According to DFT (PBEsol), BaZnF4 [Cmc21] (+1% uniaxial strain along [100]) (remark: without LO-TO splitting) has a highest Γ-point phonon frequency of 471 1/cm.
According to DFT (PBEsol), InGaAl2N4 [P-42m] (remark: without LO-TO splitting) has a highest Γ-point phonon frequency of 667 1/cm.
According to DFT (PBE), MgSc2C2 [P-6m2] (+0.5% biaxial strain in the (0001) plane) (remark: without LO-TO splitting) has a highest Γ-point phonon frequency of 575 1/cm.
At the SevenNet-0 (machine-learned potential) level, K2RbBiI6 [Fm-3m] (remark: without LO-TO splitting) shows a highest Γ-point phonon frequency of 125 1/cm.